DFT results

Within DFT (PBEsol), LuIrAl (space group P-62m) (biaxially strained by -3.6% in the (0001) plane, cell otherwise fixed) is found to have a lowest Γ-point phonon frequency excluding acoustic modes (imaginary reported as negative) of 86.98 1/cm.
ZrPd5Ga (space group P4/mmm) was studied in PET-OMat-S (machine-learned potential), where its lowest Γ-point phonon frequency excluding acoustic modes (imaginary reported as negative) equals 101.3 1/cm.
Within PET-OMat-S (machine-learned potential), Y4Ag2ZnGa (space group R-3m) is found to have a lowest Γ-point phonon frequency excluding acoustic modes (imaginary reported as negative) of 54.56 1/cm.
Ni2AgS4 (space group P2/m) was studied in MACE-MPA-0 (machine-learned potential), where its lowest Γ-point phonon frequency excluding acoustic modes (imaginary reported as negative) equals 59.78 1/cm.
Within DFT (PBEsol), Au2B2S2TeSe (space group C2) is found to have a lowest Γ-point phonon frequency excluding acoustic modes (imaginary reported as negative) of 41.59 1/cm.
LaGa2 (space group P6/mmm) (-2% uniaxial strain along [1-100]) was studied in SG4, where its lowest Γ-point phonon frequency excluding acoustic modes (imaginary reported as negative) equals 66.40 1/cm.
Within DFT (PBEsol), PuOs2Ge2 (space group I4/mmm) is found to have a lowest Γ-point phonon frequency excluding acoustic modes (imaginary reported as negative) of 70.00 1/cm.
Cd2Hg2SSe3 (space group P3m1) was studied in DFT (r2SCAN), where its lowest Γ-point phonon frequency excluding acoustic modes (imaginary reported as negative) equals 19.99 1/cm.
Within DFT (r2SCAN), Rb3SiTe3 (space group C2/m) is found to have a lowest Γ-point phonon frequency excluding acoustic modes (imaginary reported as negative) of 37.99 1/cm.
Within PET-OMat-S (machine-learned potential), InGeP (space group P3m1) is found to have a lowest Γ-point phonon frequency excluding acoustic modes (imaginary reported as negative) of 47.42 1/cm.
Sn2Ge5Te7 (space group R-3m) was studied in PET-OMAD-S (machine-learned potential), where its lowest Γ-point phonon frequency excluding acoustic modes (imaginary reported as negative) equals -51.84 1/cm.
Within MACE-MPA-0 (machine-learned potential), Cu4S3Se (space group P-4m2) is found to have a lowest Γ-point phonon frequency excluding acoustic modes (imaginary reported as negative) of 68.80 1/cm.
inverse perovskite Yb3AlC was studied in DFT (PBEsol), where its lowest Γ-point phonon frequency excluding acoustic modes (imaginary reported as negative) equals 46.79 1/cm, its R(589 nm) equals 44.54 %, its refractive index n (λ = 589 nm) equals 1.505, its extinction coefficient at 589 nm equals 2.140, its refractive index n (λ = 193 nm) equals 0.721 and its extinction coefficient at 193 nm equals 1.335.
Within N12, BeCu3Te4 (space group P-43m) is found to have a lowest Γ-point phonon frequency excluding acoustic modes (imaginary reported as negative) of 60.60 1/cm.
Within PET-OMat-S (machine-learned potential), TaNi4 (space group R-3m) is found to have a lowest Γ-point phonon frequency excluding acoustic modes (imaginary reported as negative) of 66.66 1/cm.
AgAlHBr3 (space group P1) was studied in PET-MAD-S 1.6 (machine-learned potential), where its lowest Γ-point phonon frequency excluding acoustic modes (imaginary reported as negative) equals 34.24 1/cm.
Within WC, SnC2N4 (space group Pn-3m) is found to have a lowest Γ-point phonon frequency excluding acoustic modes (imaginary reported as negative) of -176.6 1/cm.
Y3LuSc2O9 (space group P3m1) was studied in MACE-MPA-0 (machine-learned potential), where its lowest Γ-point phonon frequency excluding acoustic modes (imaginary reported as negative) equals 58.39 1/cm.
Mg4In3Sn (space group P4/mmm) was studied in PET-OMat-S (machine-learned potential), where its lowest Γ-point phonon frequency excluding acoustic modes (imaginary reported as negative) equals 23.89 1/cm.
CsNbS2 (space group P-6m2) was studied in PET-OMat-S (machine-learned potential), where its lowest Γ-point phonon frequency excluding acoustic modes (imaginary reported as negative) equals 70.04 1/cm.
Within MACE-MPA-0 (machine-learned potential), SrCaLa2Ag2S6 (space group Pm) is found to have a lowest Γ-point phonon frequency excluding acoustic modes (imaginary reported as negative) of 52.40 1/cm.
Within DFT (LDA), NaRuS2 (space group P-3m1) is found to have a lowest Γ-point phonon frequency excluding acoustic modes (imaginary reported as negative) of 118.8 1/cm.
NaIn2I3 (space group Immm) was studied in SevenNet-0 (machine-learned potential), where its lowest Γ-point phonon frequency excluding acoustic modes (imaginary reported as negative) equals 21.83 1/cm.
V5NiSi2 (space group P-4m2) was studied in PET-OMat-S (machine-learned potential), where its lowest Γ-point phonon frequency excluding acoustic modes (imaginary reported as negative) equals 137.4 1/cm.
Within SevenNet-0 (machine-learned potential), LaPd4Zn (space group F-43m) is found to have a lowest Γ-point phonon frequency excluding acoustic modes (imaginary reported as negative) of -33.65 1/cm.
Co7Ni3 (space group C2/m) was studied in MACE-MPA-0 (machine-learned potential), where its lowest Γ-point phonon frequency excluding acoustic modes (imaginary reported as negative) equals 126.4 1/cm.
BaMgAu (space group P4/nmm) was studied in DFT (PBEsol), where its lowest Γ-point phonon frequency excluding acoustic modes (imaginary reported as negative) equals 48.82 1/cm.
Within EAM (force field), Fe7Ni3 (space group C2/m) is found to have a lowest Γ-point phonon frequency excluding acoustic modes (imaginary reported as negative) of 93.32 1/cm.
Mn2Co3Pt4Ni3 (space group P2/m) was studied in MACE-MPA-0 (machine-learned potential), where its lowest Γ-point phonon frequency excluding acoustic modes (imaginary reported as negative) equals 60.53 1/cm.
Within DFT (PBEsol), MgSn4Te5 (space group I4/m) is found to have a lowest Γ-point phonon frequency excluding acoustic modes (imaginary reported as negative) of 42.05 1/cm.
Within GFN1-xTB (tight binding), GeSi4C5 (space group P3m1) is found to have a lowest Γ-point phonon frequency excluding acoustic modes (imaginary reported as negative) of 117.0 1/cm.
Within DFT (PBEsol), ZrRhPdCo (space group Pmmm) is found to have a lowest Γ-point phonon frequency excluding acoustic modes (imaginary reported as negative) of 140.1 1/cm.